Simulation summary

| Formula | Symmetry | Case | Theory | Result |
|---|---|---|---|---|
| rhombohedral Al2Zn3O6 | R3m | neutral zinc monovacancy (site 2 of 3), 44 atoms per supercell | DD-RSH-CAM | calculated HOMO-LUMO gap 2.414 eV; total spin moment per cell 2 μB; highest spin magnetic moment among all atomic sites 0.665 μB |
| rhombohedral Sn2Zn3CdO8 | R-3m | - | WC | calculated HOMO-LUMO gap 0.349 eV |
| triclinic Al2Ga5InSb8 | P1 | neutral native gallium interstitial, 32 atoms per supercell | SOGGA | calculated HOMO-LUMO gap 0.000 eV |
| monoclinic ZrHf3Se5Te3 | Cm | phosphorus-on-selenium substitution (site 5 of 5), 20% P substitution | r²SCAN+D3(BJ) | calculated HOMO-LUMO gap 0.000 eV |